Simulation summary

bare W(110) slab, MoOCl4 adsorbed on a full inhibitor layer of acetic acid (bound by AcOH → C2H3O2* + ½ H2; 7.4 per nm²), cell footprint 1.48 nm², gas pressure set to 10 Pa | transition-state theory on optB88-vdW//r²SCAN+rVV10 (remark: not checked against measurements; each molecule is taken to wait as the bound ion; the adsorbed precursor is ionized, so this holds only at about one per cell; with estimated vibrations) | log10(equilibrium coverage) of the molecularly adsorbed species at 400 °C, as a fraction of sites and with reactions neglected 0.0
Cu2O(100) with 5.6 bridging OH per nm² (a model of copper's native oxide), dichlorobis(cyclopentadienyl)hafnium adsorbed, 1.43 nm² cell, gas at 10 Pa | transition-state theory on HSE06-D3(BJ)//r²SCAN+rVV10 (remark: not checked against measurements) | log10(equilibrium coverage) of the molecularly adsorbed species at 250 °C, as a fraction of sites and with reactions neglected -1.5
amorphous SiO₂ with 4.1 OH per 100 Å² of surface, (cyclopentadienyl)tris(dimethylamido)hafnium adsorbed on a full inhibitor layer of methanesulfonic acid (bound by MeSO3H + OH* → CH3SO3* + H2O; 3.4 per nm²), less one molecule per cell,, cell footprint 1.45 nm², gas pressure set to 10 Pa | transition-state theory on optB88-vdW//r²SCAN+rVV10 (remark: not checked against measurements; one patch of a glass that a learned potential made; the slab has a lower form; with estimated vibrations) | log10(equilibrium coverage) of the molecularly adsorbed species at 250 °C, as a fraction of sites and with reactions neglected -6.1
bare TiN(100) slab, MoO2Br2 adsorbed on a full inhibitor layer of acetylacetone (enol) (bound by Hacac → C5H7O2* + ½ H2; 3.4 per nm²), cell footprint 1.78 nm², gas pressure set to 10 Pa | transition-state theory on r²SCAN+rVV10 (remark: not checked against measurements; its electronic state is in doubt; the adsorbed precursor is ionized, so this holds only at about one per cell; with estimated vibrations) | log10(equilibrium coverage) of the molecularly adsorbed species at 400 °C, as a fraction of sites and with reactions neglected -5.3